Formula & Space group & Case & Theory & Remark & Result \\
\hline
Sr4GeTeI2 & P2/m & Sb substituting for Ge, 1 in 4 & rev-vdW-DF2 & doubtful: it includes the strain energy of another functional's geometry & ΔE_sub -1.06 eV \\
Chevrel-phase YMo6Se8 & - & P_Se defect (next to 3 Mo and 1 Y), 1 out of 16 & r²SCAN & - & electronic density of states near the Fermi level (within about 0.4 eV) 0.327 states/eV per atom \\
trigonal TiSn3SSe7 & P3m1, trigonal & P_Se defect (site 4 of 7), 1 out of 28 & r2SCAN+rVV10 & - & calculated largest E_g near the Fermi energy 0.225 eV \\
Pt2Pd3Zn2 & C2/m & - & HSE & - & calculated band-gap energy 0.00 eV \\
rhombohedral SrAu3 intermetallic & R-3m, rhombohedral & (11-20) facet, 9.3 Å thick film & r²SCAN & - & mean distance to the closest neighbouring atom 2.862 Å; height difference between the highest and lowest nuclei in the film 7.188 Å; minimum interatomic distance 2.747 Å \\
tetragonal lanthanum rhodium phosphide (LaRhP) & I4_1md, tetragonal & - & r2SCAN+SOC & - & electronic density of states near the Fermi level (within about 0.2 eV) 0.529 states/eV per atom \\
indium hafnium oxide (In2HfO5) & - & (001) slab, around 11 Å in thickness, indices relative to the ordered structure's axes, outermost In exchanged for Sc & GGA-PBEsol & - & EA 2.42 eV \\
rhombohedral strontium tin lead oxide (Sr8SnPbO12) & R-3, rhombohedral & - & r²SCAN & doubtful & directional harmonic mean hole mass ⟨1/m_h*⟩⁻¹ 2.667 m_0 \\
monoclinic copper bismuth oxide (Cu2Bi5O12) & C2/m, monoclinic & v_O[0] defect (next to 1 Bi and 2 Cu), 38-atom supercell, referenced to the pure elements & GGA-PBEsol & - & ΔE_f -0.35 eV \\
trigonal ZrTiMn4 intermetallic & P-3m1, trigonal & (10-10) facet, 8.3 Å thick film & CHGNet 0.3.0 (machine-learned potential) & - & surface energy γ 1.81 J/m^2 \\
RuRh4Pt4 & - & (100) film, about 8 Å thick (on the ordered crystal's own axes), with Co for the outermost Pt & r²SCAN & - & net magnetic moment μ 0.79 μ_B/atom \\
BeZn3S2Se2 & R3m & (11-20) surface, 5.7 Å film & HSE & - & surface energy γ 0.44 J/m^2 \\
monoclinic tantalum cobalt silicide (Ta2CoSi2) & C2/m, monoclinic & (100) facet, 8.4 Å thick film & GGA-PBEsol & - & electronic density of states near the Fermi level (within about 0.2 eV) 0.629 states/eV per atom \\
Zr2SSe3 & - & Cl_Se defect (site 3 of 3) in a sheet, 1 out of 18 & GGA-PBEsol & doubtful & work function Φ 5.09 eV \\
orthorhombic MnAu5Cu2 intermetallic & Pbam, orthorhombic & - & r2SCAN+rVV10 & - & electronic density of states near the Fermi level (within about 0.4 eV) 0.302 states/eV per atom; spin polarization ratio near the Fermi energy -12.27 %; largest atomic spin magnetic moment 4.295 Bohr magnetons \\
monoclinic nickel aluminum germanide (Ni5Al2Ge) & C2/m, monoclinic & As_Ge defect, 1 out of 4 & HLE17 & - & electronic density of states near the Fermi level (within about 0.4 eV) 0.506 states/eV per atom \\